When a sheet of Sb2Se2Te (space group R3m) (1 layer) is calculated with MACE-MPA-0+D3(BJ) (machine-learned potential), the cleavage energy is 0.44 J/m2.
When CaMgCo4O8 (space group Amm2) is calculated with PET-OMat-S (machine-learned potential), the mean atomic volume is 9.3 Å³ per atom.
We ran PBE+D3(BJ) on a sheet of TaMoS4 (space group Pmmn) (1 layer) and found that its cleavage energy is 0.56 J/m2.
When potassium replacing barium in Al₄Ba (space group I4/mmm) (1 out of 5) is calculated with PBEsol, the density of electronic states g(E) within roughly 0.4 eV on either side of the Fermi level is 0.280 states/eV per atom.
When Na2TiMoO6 (space group R3) is calculated with PBEsol, the highest phonon frequency at q = 0 for the cell used in the calculation is 900.2 cm-1.
We ran HSE06+D3(BJ) on nitrogen replacing oxygen (7-fold site) in Cs₂O₈RbTa (space group I-42m) (1 out of 16) (remark: doubtful) and found that its calculated largest gap near EF is 3.320 eV.
When aluminum replacing manganese in CdMnO₂ (space group R-3m) (1 out of 7) is calculated with PBE (remark: not the ground state), the density of electronic states g(E) within roughly 0.4 eV on either side of the Fermi level is 0.087 states/eV per atom, the spin polarization ratio near the Fermi energy is -7.11 %, the net spin magnetic moment per cell is 29.97 μ_B and the maximum site-projected spin moment is 4.420 μ_B.
When GeHfSi₃TiZr₂ (space group Pm) is calculated with r2SCAN, the mean atomic volume is 17.1 Å³ per atom.
We ran AM05 on an ordered TaAs₀.₅P₀.₅(11-20) slab (space group P-6m2) (film thickness 5.0 Å) and found that its work function φ is 4.31 eV.
We ran PBEsol on an alpha-PbO2-type germanium dioxide(100) slab (film thickness 6.5 Å) and found that its EA is 6.48 eV.
We ran PBE on Sr2TiRuO6 (space group P4/mmm) and found that its magnetic moment is 0.07 μB/atom.
When silver replacing gold in Au₂Pb (space group Fd-3m) (1 out of 16) is calculated with PBE, the lattice parameter a is 8.109 Å, the mean dopant-site bond length (CN = 6) is 2.857 Å and the volumetric strain based on volume per atom is -0.015 %.